Simulation summary

LDA gives Si-doped rutile TiO2 (1 Si replacing Ti in 8 formula units) (coherent (110) epitaxy on SnO2, film space group P1, axes as in ideal rutile, chosen so that a ≤ b) (remark: not checked against measurements; for one orientation of the dopants; undoped rutile TiO2 comes out much too soft; includes local shifts around the defects) a polar displacement parallel to a averaged over titanium sites of 0.012 angstrom, an average polar displacement of Ti along b of 0.043 angstrom and a site-averaged Ti polar displacement δc of 0.076 angstrom.

PBEsol predicts that SrTiO3 crystallized in a perovskite lattice ((110) film clamped to the lattice of SrIrO3, space group Cc, pseudocubic axes a ≤ b) (remark: not checked against measurements; omits the quantum motion that keeps real SrTiO3 non-polar) has a polar displacement parallel to a averaged over titanium sites of 0.045 angstrom, an average polar displacement of Ti along b of 0.045 angstrom and a site-averaged Ti polar displacement δc of 0.093 angstrom.

LDA predicts that (Al, F) co-doped rutile TiO2 with 1 Al replacing Ti and 1 F replacing O in 8 formula units (fully strained (110) epilayer on IrO2, lowest-energy configuration sampled, SG Cm, axes as in ideal rutile, a ≤ b) (remark: not checked against measurements; undoped rutile TiO2 comes out much too soft; includes local shifts around the defects) has a polar displacement parallel to a averaged over titanium sites of 0.005 angstrom, an average polar displacement of Ti along b of 0.005 angstrom and a site-averaged Ti polar displacement δc of 0.201 angstrom.

PBEsol predicts that Ruddlesden-Popper-type Sr5Ti4O13 ((001) film at +1% biaxial strain, space group Cmc21, the ideal Ruddlesden-Popper cell's axes a ≤ b) (remark: not checked against measurements; functionals disagree on how polar it is; its symmetry isn't settled) has a polar displacement parallel to a averaged over titanium sites of 0.060 angstrom, an average polar displacement of Ti along b of 0.060 angstrom and a site-averaged Ti polar displacement δc of 0.000 angstrom.

PBEsol gives anatase TiO2 with 4 Al for Ti and 2 O vacancies in 12 formula units (one quasi-random cell, stress-free, space group P1, the ideal anatase cell's axes a ≤ b) (remark: not checked against measurements; an anion lies between two sites, so this means little; includes local shifts around the defects) a polar displacement parallel to a averaged over titanium sites of 0.001 angstrom, an average polar displacement of Ti along b of 0.142 angstrom, a site-averaged Ti polar displacement δc of 0.104 angstrom and an ionic polarization P_ion (nominal charges) of 23.8 μC/cm².

r2SCAN+rVV10 predicts that rutile TiO2 with 2 Ti replaced by Al and 1 oxygen vacancy in a supercell of 16 formula units ((101) film strained to lattice-match SnO2, minimum-energy configuration among those sampled, P1 space group, ideal rutile coordinate system) (remark: not checked against measurements; the rutile cell can't hold a distortion that may lower it; for one orientation of the dopants; undoped rutile TiO2 comes out much too soft; includes local shifts around the defects) has a polar displacement parallel to a averaged over titanium sites of 0.014 angstrom, an average polar displacement of Ti along b of 0.020 angstrom, a site-averaged Ti polar displacement δc of 0.061 angstrom and an ionic polarization P_ion (nominal charges) of 11.5 μC/cm².

r2SCAN+rVV10 gives rutile TiO2 with 2 Ti replaced by Y and 1 oxygen vacancy in a supercell of 12 formula units (most stable configuration found, cell and ions fully relaxed, P1 symmetry, ideal rutile axes (a ≤ b)) (remark: not checked against measurements; the rutile cell can't hold a distortion that may lower it; functionals disagree on whether it's polar; undoped rutile TiO2 comes out much too soft; includes local shifts around the defects) a polar displacement parallel to a averaged over titanium sites of 0.040 angstrom, an average polar displacement of Ti along b of 0.047 angstrom and a site-averaged Ti polar displacement δc of 0.021 angstrom.

LDA gives perovskite SrTiO3 with 1 Mg_Ti and 2 Ta_Ti substitutions in 8 formula units (most favorable arrangement found, cell and ions relaxed, space group P4, referred to pseudo-cubic axes a ≤ b ≤ c) (remark: not checked against measurements; omits the quantum motion that keeps real SrTiO3 non-polar; includes local shifts around the defects) a polar displacement parallel to a averaged over titanium sites of 0.000 angstrom, an average polar displacement of Ti along b of 0.000 angstrom and a site-averaged Ti polar displacement δc of 0.041 angstrom.

LDA predicts that rutile TiO2 with 2 Ti replaced by Al and 1 oxygen vacancy in a supercell of 8 formula units (single SQS, zero stress, space group Cm, ideal rutile axes with a ≤ b) (remark: not checked against measurements; undoped rutile TiO2 comes out much too soft; includes local shifts around the defects) has a polar displacement parallel to a averaged over titanium sites of 0.076 angstrom, an average polar displacement of Ti along b of 0.076 angstrom, a site-averaged Ti polar displacement δc of 0.008 angstrom and an ionic polarization P_ion (nominal charges) of 10.2 μC/cm².

LDA gives CaTiO3 crystallized in a perovskite lattice ((001) film clamped to the lattice of SrMoO3, space group Pmn21, pseudocubic axes a ≤ b) (remark: not checked against measurements) a polar displacement parallel to a averaged over titanium sites of 0.138 angstrom, an average polar displacement of Ti along b of 0.138 angstrom and a site-averaged Ti polar displacement δc of 0.000 angstrom.

r2SCAN+rVV10 predicts that a perovskite cell of 4 SrTiO3 units with 1 of its strontium atoms replaced by barium ((001) film clamped to the lattice of SrRuO3, space group Pm, pseudocubic axes a ≤ b) (remark: not checked against measurements; for one orientation of the dopants; omits the quantum motion that keeps real SrTiO3 non-polar; includes local shifts around the defects) has a polar displacement parallel to a averaged over titanium sites of 0.022 angstrom, an average polar displacement of Ti along b of 0.022 angstrom and a site-averaged Ti polar displacement δc of 0.086 angstrom.

LDA predicts that perovskite SrTiO3 with 1 In_Ti and 1 Ta_Ti substitutions in 4 formula units (most favorable arrangement found, cell and ions relaxed, space group P1, referred to pseudo-cubic axes a ≤ b ≤ c) (remark: not checked against measurements; omits the quantum motion that keeps real SrTiO3 non-polar; includes local shifts around the defects) has a polar displacement parallel to a averaged over titanium sites of 0.056 angstrom, an average polar displacement of Ti along b of 0.046 angstrom and a site-averaged Ti polar displacement δc of 0.005 angstrom.